Calculated properties

SiBr$_{4}$* → SiBr$_{3}$* + Br* on Mo(321) by harmonic transition-state theory on r²SCAN+rVV10//rev-vdW-DF2 (remark: the same calculation in rev-vdW-DF2 missed its lab check on barriers; it probably has a faster way to split; no saddle, as the path falls straight to the products; a reactant or product has no intact minimum) → log10(k$_{rev}$/s⁻¹) at 300 °C, per site at unit coverages -0.2